First-principles data

As4Ba3Sn2 [P2_1/c] was studied in r2SCAN + spin-orbit coupling, where its spin splitting ΔEVB equals 0.00 meV, its k-linear spin-splitting coefficient of the valence band equals 0.00 eV Å, its CB spin splitting equals 0.00 meV and its coefficient α of the linear-in-k spin splitting in the conduction band equals 0.00 eV Å.

C4CsKN4Ni [C2/c] was studied in r2SCAN + spin-orbit coupling, where its spin splitting ΔEVB equals 0.00 meV, its k-linear spin-splitting coefficient of the valence band equals 0.00 eV Å, its CB spin splitting equals 0.00 meV and its coefficient α of the linear-in-k spin splitting in the conduction band equals 0.00 eV Å.

Within r2SCAN + spin-orbit coupling, Na2ScTe4Y [P2/m] is found to have a spin splitting ΔEVB of 0.00 meV, a k-linear spin-splitting coefficient of the valence band of 0.00 eV Å, a CB spin splitting of 0.00 meV and a coefficient α of the linear-in-k spin splitting in the conduction band of 0.00 eV Å.

tetragonal potassium antimony hexafluoride [P4_2/mcm] was studied in r2SCAN + spin-orbit coupling, where its spin splitting ΔEVB equals 0.00 meV, its k-linear spin-splitting coefficient of the valence band equals 0.00 eV Å, its CB spin splitting equals 0.00 meV and its coefficient α of the linear-in-k spin splitting in the conduction band equals 0.00 eV Å.

Within r2SCAN + spin-orbit coupling, C4H10N4O2 [P-1] is found to have a spin splitting ΔEVB of 0.00 meV, a k-linear spin-splitting coefficient of the valence band of 0.00 eV Å, a CB spin splitting of 0.00 meV and a coefficient α of the linear-in-k spin splitting in the conduction band of 0.00 eV Å.

Pb2O3 (dilead trioxide) [R-3] was studied in r2SCAN + spin-orbit coupling, where its spin splitting ΔEVB equals 0.00 meV, its k-linear spin-splitting coefficient of the valence band equals 0.00 eV Å, its CB spin splitting equals 0.00 meV and its coefficient α of the linear-in-k spin splitting in the conduction band equals 0.00 eV Å.

O5SZn2 [C2/m] was studied in r2SCAN + spin-orbit coupling, where its spin splitting ΔEVB equals 0.00 meV, its k-linear spin-splitting coefficient of the valence band equals 0.00 eV Å, its CB spin splitting equals 0.00 meV and its coefficient α of the linear-in-k spin splitting in the conduction band equals 0.00 eV Å.

Within r2SCAN + spin-orbit coupling, Cs2F6Tl2Zn [C2/m] is found to have a spin splitting ΔEVB of 0.00 meV, a k-linear spin-splitting coefficient of the valence band of 0.00 eV Å, a CB spin splitting of 0.00 meV and a coefficient α of the linear-in-k spin splitting in the conduction band of 0.00 eV Å.

Within r2SCAN + spin-orbit coupling, AuK3Se2 [R-3c] is found to have a spin splitting ΔEVB of 0.00 meV, a k-linear spin-splitting coefficient of the valence band of 0.00 eV Å, a CB spin splitting of 0.00 meV and a coefficient α of the linear-in-k spin splitting in the conduction band of 0.00 eV Å.

Within r2SCAN + spin-orbit coupling, BrCl3MgTl2 [Immm] is found to have a spin splitting ΔEVB of 0.00 meV, a k-linear spin-splitting coefficient of the valence band of 0.00 eV Å, a CB spin splitting of 0.00 meV and a coefficient α of the linear-in-k spin splitting in the conduction band of 0.00 eV Å.

Within r2SCAN + spin-orbit coupling, As2Rb2S6Sn [P-3] is found to have a spin splitting ΔEVB of 0.00 meV, a k-linear spin-splitting coefficient of the valence band of 0.00 eV Å, a CB spin splitting of 0.00 meV and a coefficient α of the linear-in-k spin splitting in the conduction band of 0.00 eV Å.

Within r2SCAN + spin-orbit coupling, Tl2ZrF6 [P42/mnm] is found to have a spin splitting ΔEVB of 0.00 meV, a k-linear spin-splitting coefficient of the valence band of 0.00 eV Å, a CB spin splitting of 0.00 meV and a coefficient α of the linear-in-k spin splitting in the conduction band of 0.00 eV Å.